Calculated properties

* CaHfO3 (Pm-3m), on the lattice of SrHfO3: DFT (PBEsol) calculated smallest direct gap 3.832 eV
* orthorhombic In₃Ga₂P₃As₂ (Imm2), +1.5% biaxial strain in the (010) plane: HSE06 hybrid DFT calculated smallest direct gap 1.139 eV
* monoclinic Sr₄RhSbO₈ (C2/m), +0.75% uniaxial strain along [010]: r²SCAN+D3(BJ) calculated smallest direct gap 1.135 eV
* trigonal Al₃P₂As (P3m1), +0.8% biaxial strain in the (0001) plane: GW (G₀W₀@PBE) calculated smallest direct gap 2.924 eV